Computed values

| Compound | Symmetry | System | Theory | Remark | Ionization potential (IP) [eV] |
|---|---|---|---|---|---|
| Al2Cs2P2S | C2/m | (010) facet, film 5.9 angstroms in thickness | HSE06 | - | 4.12 |
| As4GaIn4N | I-4 | (100) facet, film 4.5 angstroms in thickness | HSE03 | - | 4.92 |
| HgSTe4Zn4 | Imm2 | (100) facet, film 4.3 angstroms in thickness | HSE06 | - | 6.00 |
| ScAgTe2 | R3m | (11-20) surface, 8.4 Å film | LDA | - | 5.57 |
| BiSeBr | P63mc | sheet, 1 layer | r2SCAN+D3(BJ) | doubtful | 6.79 |
| BiI2S2Sb | Pmn21 | two-dimensional (2D) nanosheet, 1-layer | rev-vdW-DF2 | doubtful: the k-points may have missed a band edge, or a crossing of bands | 5.77 |
| AsClSr2 | R-3m | (11-20) facet, film 4.5 angstroms in thickness | LDA | - | 3.36 |
| InAlSe3 | - | sheet | HSEsol | doubtful | 6.81 |
| H4K2Mg | I4/mmm | (001) facet, film 20.1 angstroms in thickness | PBEsol+D3 | - | 3.57 |
| O7Sr2V2 | - | (110)-oriented film, approximately 12 Å thick, indexed in the unit cell of the ordered structure | r2SCAN | - | 6.45 |
| CdO6Sr2Te | C2/m | (010) facet, film 11.5 angstroms in thickness | HSEsol | - | 7.16 |
| Ag2GeS3 | Cc | (010) facet, film 12.1 angstroms in thickness | r2SCAN+D3(BJ)-ATM | - | 5.98 |
| NaAlP2Se6 | - | As substituting for P in a sheet, 25% As | PBEsol | - | 6.07 |
| CuInMg2S4 | I-42m | (100) facet, film 14.0 angstroms in thickness | PBEsol | - | 5.01 |
| Al2GaP2Sb | Cm | (010) facet, film 8.0 angstroms in thickness | optB86b-vdW | - | 5.45 |
| C3HfSi2 | Imm2 | (100) facet, film 6.4 angstroms in thickness | HSE06 | - | 4.75 |